## elemental ruthenium in P6_3/mmc, No. 194, (0001) cleavage through a layer of substitutional Co on Ru sites, 3.95 Co per nm² or 1 per 4 primitive cells of the plane, neutral cell, cut between atomic planes 2.13 Å apart
RPBE on rescaled r2SCAN geometries results
remark: the same calculation in r2SCAN missed its lab check; may be of another magnetic state
change in relaxed work of separation per Co atom (bulk-to-surface segregation energy, negative if embrittling): -0.26 eV
relaxed (W_sep − W_sep,pure)/W_sep,pure: -3.3 %